Computed values

When Cu4Hg2Si2Te5S3 (space group No. 1) is calculated with HSE06, the excess enthalpy over a mechanical mixture of Pmn21 Cu2HgSiS4 and Pmn21 Cu2HgSiTe4 is 35.60 meV/atom.